Calculated properties

Indium replacing silicon (InSi) in orthorhombic BeSiN₂ (1 of 8 replaced) was studied in HSE06, where its calculated widest band gap in the vicinity of the Fermi level equals 5.582 eV, its calculated occupied-unoccupied gap equals 0.310 eV, its net spin magnetic moment per cell equals 1 Bohr magnetons and its maximum site-projected spin moment equals 0.329 Bohr magnetons. Within PBEsol, a (101)-oriented NbFe₄Pt₅ surface (P4/mmm, #123) (film thickness 10.8 Å) is found to have an average DOS within approximately ±0.2 eV of the Fermi level of 0.830 states/eV per atom, a spin polarization near the Fermi level of -32.54 % and a maximum site-projected spin moment of 3.095 Bohr magnetons. Within AM05, a (100)-oriented SrLa₂Sn₂ surface (P4/mbm, #127) (film thickness 9.0 Å) is found to have a calculated E_gap of 0.0 eV. CoNi₂Cu (I4/mmm, #139) was studied in r2SCAN, where its ΔH_f equals 0.1 eV per atom. The (101) surface of RhIn2 (I4/mcm) (8.6 Å film) was studied in MACE-MPA-0 (machine-learned potential) (remark: doubtful: the cells may differ in a second way, such as a distortion that only some of them made, so their differences needn't come from the stated change), where its γ_surf equals 0.8 J/m^2. Within LDA, the (0001) surface of NiSe (P63/m) (7.5 Å film) (remark: doubtful: it includes the strain energy of another functional's geometry) is found to have a γ_surf of 0.5 J/m^2. Within PBEsol, tantalum replacing lanthanum (TaLa) in rhombohedral LaGaO₃ (1 of 8 replaced) is found to have a net spin magnetic moment per cell of 1.926 Bohr magnetons. Within PBEsol, Fr₃CsH₄O₄ (P1, #1) is found to have a m_e* of 0.28 m_0. In substituting for Hg in CuHgF5 (P-1) (1 in 4) was studied in r2SCAN, where its net spin magnetic moment per cell equals 1 Bohr magnetons and its maximum site-projected spin moment equals 1.095 Bohr magnetons. Within PBEsol, a (100)-oriented Cs₂SnBrI₃ surface (Immm, #71) (film thickness 14.4 Å) (remark: doubtful: the k-mesh, or the interpolation on it, may be too coarse) is found to have a γ_surf of 0.1 J/m^2. BaSr₅S₃I₆ (Cm, #8) was studied in TM (remark: doubtful: it includes the strain energy of another functional's geometry), where its excess enthalpy over a mechanical mixture of R3̄m Sr₂SI₂ and R3̄m Ba₂SI₂ equals 3.428 meV/atom. Cu₂SnBr₆ (R3̄, #148) was studied in PET-OMAD-S+D3(BJ) (machine-learned potential), where its average volume per atom equals 25 A^3/atom. Within HSE06, the (110) surface of AgIn2SbTe2 (Cmc21) (13.7 Å film) is found to have an avg. NN distance r_NN of 2.766 Å, a distance between the top and bottom atomic planes of the slab of 12.03 Å and a shortest interatomic contact of 2.714 Å. a (101)-oriented Y₂ScCu₃ surface (P4/mmm, #123) (film thickness 6.4 Å) was studied in PBEsol, where its calculated E_gap equals 0.0 eV. Within PBEsol+D3, selenium replacing sulfur (SeS) (site 4 of 5) in ordered GaTe₀.₃₇₅S₀.₆₂₅ (P1, #1) (1 of 10 replaced) (remark: doubtful: it includes the strain energy of another functional's geometry) is found to have a substitution energy of 0.2 eV. Within SevenNet-l3i5 (machine-learned potential), a neutral Ga vacancy (4-fold site) in Sr2Pt4Ga3Bi (C222) (30-atom cell, from the pure elements) is found to have an E_form of 0.3 eV.